monoclinic ZrO$_2$ (space group P2$_1$/c), Ta incorporated on the Zr sublattice neighboring Ca incorporated on the Zr sublattice, charge 0, spin 1/2, about C1 symmetry, nucleus: Zr with 7 O at 2.04 to 2.27 Å, 2.13 Å from the atom with the most spin by r2SCAN on HSE06 geometries (remark: this charge is never the stable one; the isotropic part lacks core polarization; in a test radical the isotropic part was over 25% off the all-electron value) => ⁹¹Zr anisotropic hyperfine coupling constant b (A∥ = a + 2b) 0.48 MHz
HfZrO4 (space group Pc), N on O's site next to Y on Zr's site, polar orthorhombic phase, Hf and Zr in alternate (001) planes, charge +1, spin 1/2, on the O site with 2 Hf and 1 Zr at a mean 2.11 Å, about C1 symmetry, nucleus: Zr with 7 O at 1.99 to 2.26 Å, 2.99 Å from the atom with the most spin by DD-PBE0 on HSE06 geometries (remark: the isotropic part lacks core polarization) => ⁹¹Zr anisotropic hyperfine coupling constant b (A∥ = a + 2b) -1.39 MHz